formula & space group & case & theory & remark & result \\
\hline
a-Si$_{3}$N$_{4}$ with 4.3 NH$_{2}$/nm² and 4.3 NH/nm² & - & reaction N-H* + WF6 → N-WF5* + HF at a full inhibitor layer of acetylacetone (enol) (bound by Hacac + NH2* → C5H7O2* + NH3; 3.4 per nm²), less one molecule per cell,, 1.16 nm² supercell & optB88-vdW//r²SCAN+rVV10 & not checked against measurements; from a constrained structure, not a true saddle; its edge-sharing tetrahedra may be unusually reactive; one patch of a glass that a learned potential made; the slab has a lower form & transition-state energy (relative to the separated reactants) 0.98 eV; activation barrier (from the adsorbed state) 1.58 eV; shift of the transition-state energy by the inhibitor (inhibited less uninhibited surface, each at its best site) 1.47 eV \\
a-SiO$_{2}$ (4.1 OH/nm²) & - & tetrakis(dimethylamido)hafnium adsorbed on a full inhibitor layer of acetic acid (bound by AcOH + OH* → C2H3O2* + H2O; 3.4 per nm²), less one molecule per cell,, 1.45 nm² supercell & ωB97M-V//r²SCAN+rVV10 & not checked against measurements; one patch of a glass that a learned potential made; the slab has a lower form & molecular adsorption energy (negative if bound) -1.08 eV \\
amorphous In-Ga-Zn oxide (In:Ga:Zn = 1:1:2) & - & Zn atom (bonded to 5 O; 2.76 Å from the defect) at interstitial H (charge -1; as a hydroxyl; nearest metals In at 2.5 Å, In at 2.6 Å, Zn at 2.6 Å, Zn at 2.8 Å and In at 2.9 Å) & LAK on r²SCAN geometries & such values missed their lab check; a learned potential made the glass; metals trap two of the electrons, and in HSE06 such forms are almost never as stable as charge +1 & quadrupole coupling C_Q of ⁶⁷Zn 20.7 MHz \\
GaAs & F-43m & ordered alloy with Si on 1 of 8 Ga sites, neutral Ga7SiAs8 cell of symmetry F-43m, in tension along [111], other stresses relaxed & DFT (PBEsol) & - & true tensile stress (at 1% tensile strain) 0.70 GPa; true tensile stress (at 2.5% tensile strain) 2.03 GPa; true tensile stress (at 5% tensile strain) 4.40 GPa; true tensile stress (at 7.5% tensile strain) 6.67 GPa; true tensile stress (at 10% tensile strain) 8.64 GPa; true tensile stress (at 12.5% tensile strain) 10.2 GPa \\
reaction CF$_{3}$CHO(g) → CF$_{3}$(g) + HCO(g) & - & parent molecule: trifluoroacetaldehyde & ωB97M-V//ωB97X-D3(BJ) & not checked against measurements & bond dissociation energy at 0 K 3.55 eV \\
amorphous In-Zn oxide (In:Zn = 1:2) & - & O vacancy holding two H (charge +1; as two H on metals; the missing O was bonded to 2 In and 2 Zn; nearest metals Zn at 1.9 Å, In at 2.1 Å, In at 2.3 Å, Zn at 3.0 Å and Zn at 3.4 Å) & LAK on r²SCAN geometries & not checked against measurements; a learned potential made the glass; this form is never the stable one in HSE06 & standard deviation of the whole ESR pattern from In, Ga and H hyperfine splittings 15.5 mT; standard deviation of the whole ESR pattern from In, Ga and H hyperfine splittings (without the nucleus that adds most) 7.6 mT; participation ratio of the spin (as a share of a cell of about 160 atoms) 0.055 \\
reaction Ru(Me-amd)2* + H* → Ru(Me-amd)* + HMe-amd* on Ru(10-11) & - & HMe-amd: N,N'-dimethylacetamidine, Me-amd: N,N'-dimethylacetamidinate & harmonic transition-state theory on optB88-vdW//rev-vdW-DF2 & the same calculation in rev-vdW-DF2 missed its lab check on barriers; the saddle is only one stage's, and another may be higher; DFT didn't follow the whole path & log10 of the forward rate constant in s⁻¹ (200 °C, per site at unit coverages) -10.5; log10 of the forward rate constant in s⁻¹ (300 °C, per site at unit coverages) -6.1; log10 of the forward rate constant in s⁻¹ (400 °C, per site at unit coverages) -3.0; log10 of the backward rate constant in s⁻¹ (300 °C, per site at unit coverages) -1.9 \\
Σ3 (112)[1-10] symmetric tilt grain boundary in rock-salt HfN & - & - & RPBE & not checked against measurements & grain boundary energy 1.502 J/m² \\